DFT results

Calculations on Ga5PAs2Sb2 (#160) with HISS yield a computed lowest direct band-gap energy E_dir of 0.513 eV.
With r2SCAN+D3(BJ), we obtain for MoW3S3Se5 (#156) (at 3 GPa) a computed lowest direct band-gap energy E_dir of 1.077 eV.